Simulation summary

BaScHg2Al2 (P-3m1)
functional: AM05
enthalpy of formation: -0.42 eV atom⁻¹

RbMg2BO3Br2 (R32)
functional: DFT (LDA)
enthalpy of formation: -2.43 eV atom⁻¹

TiSnSe4 (P2221)
functional: DFT-PBEsol
enthalpy of formation: -0.53 eV atom⁻¹

ZnCdAl4O8 (C2/m)
functional: DFT-PBEsol
enthalpy of formation: -2.43 eV atom⁻¹

scheelite-type barium tungstate (I41/a), initial symmetry C2/c
functional: DFT (LDA)
enthalpy of formation: -2.91 eV atom⁻¹
measured: formation enthalpy = -407.7 kcal/mol (298 K)

Ba2Cu2STe2 (C2/m)
functional: PET-OMAD-S (machine-learned potential)
enthalpy of formation: -1.10 eV atom⁻¹

ZrMoS3Te (P3m1)
functional: rVV10
enthalpy of formation: -0.91 eV atom⁻¹

Sr2Ge (Fm-3m)
functional: PET-OMat-S (machine-learned potential)
enthalpy of formation: -0.53 eV atom⁻¹

SrPd2SiAs (I4mm)
functional: DFT (LDA)
enthalpy of formation: -0.85 eV atom⁻¹

Hf2VPt (P4/mmm)
functional: r2SCAN+SOC
enthalpy of formation: -0.54 eV atom⁻¹

Ta2Ni3Rh (R-3m)
functional: r2SCAN+rVV10
enthalpy of formation: -0.27 eV atom⁻¹

Ru4Al3Sn (Im-3m)
functional: DFT-r2SCAN
enthalpy of formation: -0.55 eV atom⁻¹

Mg4RhNi (I422)
functional: DFT-r2SCAN
enthalpy of formation: -0.26 eV atom⁻¹

RbLuO2 (P63/mmc)
functional: DFT-r2SCAN
enthalpy of formation: -2.96 eV atom⁻¹

Ge4TeSe7 (P3m1)
functional: DFT (LDA)
enthalpy of formation: -0.11 eV atom⁻¹

BaPdAgGa (R3m)
functional: MS1
enthalpy of formation: -0.51 eV atom⁻¹

CaAg2SiS3Se (P1)
functional: r2SCAN+SOC
enthalpy of formation: -0.93 eV atom⁻¹

Ti2GeN (R-3m)
functional: SevenNet-0 (machine-learned potential)
enthalpy of formation: -1.26 eV atom⁻¹

Y4PNS2 (P2/m)
functional: DFT-PBEsol
enthalpy of formation: -1.93 eV atom⁻¹

MgCd3SeTe3 (P3m1)
functional: DFT-r2SCAN
enthalpy of formation: -0.72 eV atom⁻¹

Ag2CrO2 (P-3m1)
functional: RPA@r2SCAN
enthalpy of formation: -1.22 eV atom⁻¹

TiRhCu (C2/c)
functional: BLYP
enthalpy of formation: -0.52 eV atom⁻¹

Al5PAsSb3 (Imm2)
functional: r2SCAN+D4
remark: doubtful: it includes the strain energy of another functional's geometry
enthalpy of formation: -0.37 eV atom⁻¹

Mg5SeS2Te2 (Imm2)
functional: revTPSS
remark: doubtful: it includes the strain energy of another functional's geometry
enthalpy of formation: -1.19 eV atom⁻¹

Nb3In (Cmcm)
functional: PET-OMat-S (machine-learned potential)
enthalpy of formation: -0.01 eV atom⁻¹

CdScSe2 (R-3m)
functional: PET-OMat-S (machine-learned potential)
enthalpy of formation: -1.04 eV atom⁻¹

Ag2AsGaO4 (P-3m1)
functional: DFT-r2SCAN
enthalpy of formation: -0.92 eV atom⁻¹

Ir2CoAl3 (P4/mmm)
functional: optB88-vdW
enthalpy of formation: -0.88 eV atom⁻¹

CoNi2Zn3 (P4/mmm)
functional: LAK
remark: doubtful: it includes the strain energy of another functional's geometry
enthalpy of formation: -0.01 eV atom⁻¹

LuRu3B2 (P6/mmm)
functional: DFT-HSE06
enthalpy of formation: -0.58 eV atom⁻¹

DySBr (Pmmn)
functional: rVV10
enthalpy of formation: -2.15 eV atom⁻¹

ZnInAsSe (R3m)
functional: RPA@r2SCAN
enthalpy of formation: -0.56 eV atom⁻¹